Computed values

1. β-Si$_3$N$_4$(0001) slab terminated by 6.0 NH$_2$ and 6.0 NH per square nanometer of surface, C atom (in C4H12HfN2; bonded to 3 H and N; one of 4 alike) of the adsorbed product of the step N-H* + N-Hf(NMe2)3* → (N)2Hf(NMe2)2* + HNMe2 (earlier: Hf(NMe2)4 binds at N-H and loses NMe2 as HNMe2), θ = 0.67 nm⁻²: r2SCAN ΔSCF on r2SCAN+rVV10 geometries (remark: not checked against measurements; the product may have lower forms) carbon 1s core-electron binding-energy shift relative to C bonded to 3 H and N in gaseous Hf(NMe2)4, averaged over 8 such atoms -1.15 eV, initial-state C 1s binding energy shift vs. C bonded to 3 H and N in gas-phase Hf(NMe2)4, mean of 8 such atoms -0.36 eV, C 1s CLS final-state contribution (ref. C bonded to 3 H and N, gaseous Hf(NMe2)4, mean over 8 such atoms) -0.79 eV
2. c-silicon, Cl$_{Si}$, 0 charge state, S = 1/2, symmetry close to C1: DFT-HSE06 (remark: may be spin-contaminated) spin population summed over all Cl atoms 0.06 electrons, spin population summed over all Si atoms 0.94 electrons